[PET-OMAD-S (machine-learned potential)] Ta3Si5C8 (Pm), Sb substituting for Si (site 4 of 5), 1 in 10: energy of substitution = 2.92 eV
[HSE] Sc7NiBr12 (R-3): calculated energy of the lowest unoccupied state relative to the highest occupied state = 0.998 eV, highest spin moment of any atom = 0.657 μB
[r²SCAN] SrAuAg (Pnma): atomic volume = 24.9 Å³/atom
[HSE] Ge1 O8 Ti1 Zr2 (P2, no. 3), aluminum on the germanium site (AlGe), 1 in 4: cell parameter a = 5.401 Å, cell parameter along the b axis = 5.464 Å, c-axis lattice parameter = 5.747 Å, average nearest-neighbor distance at the 6-coordinate dopant site = 1.920 Å, lattice volume change on a per-atom basis = 0.133 %
[GGA-PBEsol] O7 P2 Si1 (P21/c, no. 14), indium on the silicon site (InSi), 1 in 4: energy of substitution = 5.53 eV
[HSE] Ag2 Ge1 Sr2, (010) surface slab, about 12 Å thick (on the ordered crystal's own axes), with Au for the outermost Ag: WF = 2.98 eV
[revTPSS] Cd4 S2 Se1 Te1 (I-4, no. 82): me* = 0.09 m₀
[HSE] Hf1 Pt9 Sn2 (P4/mmm, no. 123), neutral antisite hafnium on the platinum sublattice (HfPt) (site 2 of 4), 24-atom cell: mean density of states in a window of roughly ±0.4 eV centred on EF = 0.260 states/eV per atom